Computed values

Task: estimate the ωB97M-V//ωB97X-D3(BJ) result for the vapor-phase ligand metathesis of IrCl(CO)₃ with SiH₂I₂ giving IrI(CO)₃ and SiH₂ClI (remark: not checked against measurements).
Answer: 298 K activation enthalpy for the singlet channel measured from the separated-reactant asymptote 52.0 kJ/mol

Task: estimate the PW6B95-D3(BJ)//ωB97X-D3(BJ) result for the abstraction Ta(CH₃)₃Cl₂(g) + O(g) → Ta(CH₂)(CH₃)₂Cl₂(g) + OH(g) (remark: the same calculation in ωB97M-V missed its lab check on activation energies; the saddle lies below the separated products).
Answer: ΔH‡(298 K) relative to separated reactants on the triplet surface -127.4 kJ/mol

Task: estimate the PW6B95-D3(BJ)//ωB97X-D3(BJ) result for the gas-phase formation of Ti(OH)₃Cl and HCl from Ti(OH)₂Cl₂ and H₂O by protonolysis (remark: the same calculation in ωB97M-V missed its lab check on activation energies).
Answer: 298 K activation enthalpy for the singlet channel measured from the separated-reactant asymptote 28.8 kJ/mol

Q: What does r²SCAN-D4//ωB97X-D3(BJ) give for the gas-phase ligand exchange Cu(acac)2 + Al(CH3)3 → Cu(acac)(CH3) + Al(acac)(CH3)2 (acac: acetylacetonate) (remark: not checked against measurements)?
A: The enthalpy of the doublet transition state relative to the separated reactants at 298 K is -5.4 kJ/mol.

Task: estimate the r²SCAN-D4//ωB97X-D3(BJ) result for the gas-phase abstraction Sn(CH3)4 + NH2 → Sn(CH2)(CH3)3 + NH3 (remark: the same calculation in ωB97M-V missed its lab check on activation energies).
Answer: enthalpy of the doublet transition state relative to the separated reactants at 298 K 12.5 kJ/mol

Q: What does r²SCAN-D4//ωB97X-D3(BJ) give for the reaction RuOF₄ + HN(CH₃)₂ → RuO(N(CH₃)₂)F₃ + HF in the gas phase (remark: the same calculation in ωB97M-V missed its lab check on activation energies)?
A: The 298 K activation enthalpy for the singlet channel measured from the separated-reactant asymptote is -74.6 kJ/mol.

Task: estimate the CCSD(T)//ωB97X-D3(BJ) result for the gas-phase protolysis SiCl4 + HBr → SiBrCl3 + HCl (remark: the same calculation in ωB97M-V missed its lab check on activation energies; its basis overbinds saddles with such heavy atoms, so the barrier is probably too low).
Answer: 298 K activation enthalpy for the singlet channel measured from the separated-reactant asymptote 178.9 kJ/mol

Task: estimate the ωB97M-V//ωB97X-D3(BJ) result for the vapor-phase ligand metathesis of CoCl₂ with SiH₂I₂ giving CoClI and SiH₂ClI (remark: not checked against measurements).
Answer: enthalpy change from separated reactants to the quartet-path TS at 298 K 12.7 kJ/mol

Task: estimate the ωB97M-V//ωB97X-D3(BJ) result for the gas-phase ligand exchange NiCl2 + SiH3N(CH3)2 → Ni(N(CH3)2)Cl + SiH3Cl (remark: not checked against measurements; the saddle lies below the separated products).
Answer: ΔH‡(298 K) relative to separated reactants on the triplet surface 7.5 kJ/mol

Task: estimate the r²SCAN-D4//ωB97X-D3(BJ) result for the gas-phase protolysis TaH2(NH2)Cp2 + NH3 → TaH(NH2)2Cp2 + H2 (remark: the same calculation in ωB97M-V missed its lab check on activation energies).
Answer: 298 K activation enthalpy for the singlet channel measured from the separated-reactant asymptote 100.1 kJ/mol

Task: estimate the ωB97M-V//ωB97X-D3(BJ) result for the gas-phase protolysis HfFI3 + HF → HfF2I2 + HI (remark: this method missed its lab check on activation energies).
Answer: 298 K activation enthalpy for the singlet channel measured from the separated-reactant asymptote -2.5 kJ/mol

Task: estimate the ωB97M-V//ωB97X-D3(BJ) (ωB97X-V for some structures) result for the gas-phase protolysis Ni(dmap)2 + CH3OH → Ni(CH3O)(dmap) + Hdmap (Hdmap: 1-dimethylamino-2-propanol, dmap: 1-dimethylamino-2-propoxide) (remark: this method missed its lab check on activation energies; the saddle lies below the separated products; spin-contaminated).
Answer: 298 K activation enthalpy for the singlet channel measured from the separated-reactant asymptote 14.8 kJ/mol

Q: What does r²SCAN-D4//ωB97X-D3(BJ) give for the gas-phase formation of SiBr₃NHN(CH₃)₂ and HBr from SiBr₄ and (CH₃)₂NNH₂ by protonolysis (remark: the same calculation in ωB97M-V missed its lab check on activation energies; part of the path wasn't followed, so the barrier may be higher)?
A: The 298 K activation enthalpy for the singlet channel measured from the separated-reactant asymptote is 46.8 kJ/mol.

Q: What does PW6B95-D3(BJ)//ωB97X-D3(BJ) give for the gas-phase formation of Pt(CH₃)I(CO)₂ and CH₄ from Pt(CH₃)₂(CO)₂ and HI by protonolysis (remark: the same calculation in ωB97M-V missed its lab check on activation energies)?
A: The 298 K activation enthalpy for the singlet channel measured from the separated-reactant asymptote is 57.3 kJ/mol.

Task: estimate the PBE0-D3(BJ)//ωB97X-D3(BJ) result for the abstraction SiCl(CH₃)₃(g) + Cl(g) → SiCl(CH₂)(CH₃)₂(g) + HCl(g) (remark: the same calculation in ωB97M-V missed its lab check on activation energies; the saddle lies below the separated products).
Answer: enthalpy of the doublet transition state relative to the separated reactants at 298 K -28.9 kJ/mol

Task: estimate the PBE0-D3(BJ)//ωB97X-D3(BJ) result for the gas-phase protolysis Si(CH3)(OCH3)3 + CH3OH → Si(OCH3)4 + CH4 (remark: the same calculation in ωB97M-V missed its lab check on activation energies).
Answer: 298 K activation enthalpy for the singlet channel measured from the separated-reactant asymptote 152.1 kJ/mol

Task: estimate the r²SCAN-D4//ωB97X-D3(BJ) result for the gas-phase formation of GeH₃NHN(CH₃)₂ and H₂ from GeH₄ and (CH₃)₂NNH₂ by protonolysis (remark: the same calculation in ωB97M-V missed its lab check on activation energies).
Answer: 298 K activation enthalpy for the singlet channel measured from the separated-reactant asymptote 186.3 kJ/mol

Q: What does ωB97M-V//ωB97X-D3(BJ) give for the vapor-phase ligand metathesis of Al(CH₃)₂Cl with SiH(CH₃)₃ giving AlH(CH₃)₂ and SiCl(CH₃)₃ (remark: not checked against measurements)?
A: The 298 K activation enthalpy for the singlet channel measured from the separated-reactant asymptote is 64.8 kJ/mol.

Task: estimate the r²SCAN-D4//ωB97X-D3(BJ) result for the gas-phase abstraction Ru(C2H5)Cp(CO)2 + O → Ru(C2H4)Cp(CO)2 + OH (remark: the same calculation in ωB97M-V missed its lab check on activation energies).
Answer: ΔH‡(298 K) relative to separated reactants on the triplet surface -37.4 kJ/mol

Q: What does CCSD(T)//ωB97X-D3(BJ) give for the vapor-phase ligand metathesis of IrCl₃ with SiH₂I₂ giving IrCl₂I and SiH₂ClI (remark: not checked against measurements; strong spin-orbit coupling is left out; its basis overbinds saddles with such heavy atoms, so the barrier is probably too low)?
A: The ΔH‡(298 K) relative to separated reactants on the triplet surface is -46.3 kJ/mol.

Task: estimate the ωB97M-V//ωB97X-D3(BJ) result for the gas-phase silylation Sc(Me-amd)Cp2 + Si2H6 → Sc(SiH3)Cp2 + SiH3N(C(CH3)(NCH3))(CH3) (Me-amd: N,N'-dimethylacetamidinate) (remark: not checked against measurements; the saddle lies below the separated products; part of the path wasn't followed, so the barrier may be higher).
Answer: 298 K activation enthalpy for the singlet channel measured from the separated-reactant asymptote 84.2 kJ/mol

Q: What does PBE0-D3(BJ)//ωB97X-D3(BJ) give for the gas-phase oxidative addition PtCl2(CO) + Cl2 → PtCl4(CO) (remark: the same calculation in ωB97M-V missed its lab check on activation energies; spin-contaminated)?
A: The 298 K activation enthalpy for the singlet channel measured from the separated-reactant asymptote is 21.9 kJ/mol.

Q: What does ωB97M-V//ωB97X-D3(BJ) give for the gas-phase protolysis Pt(MeCp)(CH3)3 + (CH3)3CNH2 → Pt((CH3)3CNH)(MeCp)(CH3)2 + CH4 (remark: this method missed its lab check on activation energies)?
A: The 298 K activation enthalpy for the singlet channel measured from the separated-reactant asymptote is 191.8 kJ/mol.

Q: What does ωB97M-V//ωB97X-D3(BJ) give for the gas-phase formation of SiCl(OH)₃ and CH₄ from SiCl(CH₃)(OH)₂ and H₂O by protonolysis (remark: this method missed its lab check on activation energies; a lower saddle may exist)?
A: The 298 K activation enthalpy for the singlet channel measured from the separated-reactant asymptote is 153.4 kJ/mol.

Q: What does PBE0-D3(BJ)//ωB97X-D3(BJ) give for the gas-phase reaction of Rh(C₂H₄)₂(acac) with HBr to give RhH(C₂H₄)₂(acac)Br (acac: acetylacetonate) (remark: the same calculation in ωB97M-V missed its lab check on activation energies; part of the path wasn't followed, so the barrier may be higher)?
A: The 298 K activation enthalpy for the singlet channel measured from the separated-reactant asymptote is 23.5 kJ/mol.

Task: estimate the PW6B95-D3(BJ)//ωB97X-D3(BJ) result for the gas-phase formation of WO(NH₂)₄ and HF from WO(NH₂)₃F and NH₃ by protonolysis (remark: the same calculation in ωB97M-V missed its lab check on activation energies; the saddle lies below the separated products).
Answer: 298 K activation enthalpy for the singlet channel measured from the separated-reactant asymptote 75.5 kJ/mol

Q: What does r²SCAN-D4//ωB97X-D3(BJ) give for the gas-phase protolysis Al(CH3)ClF + HF → AlClF2 + CH4 (remark: the same calculation in ωB97M-V missed its lab check on activation energies)?
A: The 298 K activation enthalpy for the singlet channel measured from the separated-reactant asymptote is -38.4 kJ/mol.

Q: What does PBE0-D3(BJ)//ωB97X-D3(BJ) give for the gas-phase ligand exchange Co(tmeda)Cl2 + SiH2Cl2 → CoH(tmeda)Cl + SiHCl3 (tmeda: tetramethylethylenediamine) (remark: not checked against measurements; the saddle lies below the separated products)?
A: The enthalpy change from separated reactants to the quartet-path TS at 298 K is 56.9 kJ/mol.

Q: What does ωB97M-V//ωB97X-D3(BJ) give for the gas-phase ligand exchange Al(CH3)2Cl + SnCl4 → Al(CH3)Cl2 + Sn(CH3)Cl3 (remark: not checked against measurements)?
A: The 298 K activation enthalpy for the singlet channel measured from the separated-reactant asymptote is -4.2 kJ/mol.

Q: What does r²SCAN-D4//ωB97X-D3(BJ) give for the gas-phase oxidative addition MoHCp(CO)2 + Si2H6 → MoH(SiH3)2Cp(CO)2 (remark: the same calculation in ωB97M-V missed its lab check on activation energies)?
A: The 298 K activation enthalpy for the singlet channel measured from the separated-reactant asymptote is -40.2 kJ/mol.

Task: estimate the ωB97M-V//ωB97X-D3(BJ) result for the gas-phase formation of BBrCl₂ and HCl from BCl₃ and HBr by protonolysis (remark: this method missed its lab check on activation energies).
Answer: 298 K activation enthalpy for the singlet channel measured from the separated-reactant asymptote 96.3 kJ/mol

Q: What does PBE0-D3(BJ)//ωB97X-D3(BJ) give for the protolysis reaction RuF₅(g) + (CH₃)₃CNH₂(g) → Ru((CH₃)₃CNH)F₄(g) + HF(g) (remark: the same calculation in ωB97M-V missed its lab check on activation energies; spin-contaminated)?
A: The enthalpy of the doublet transition state relative to the separated reactants at 298 K is -39.2 kJ/mol.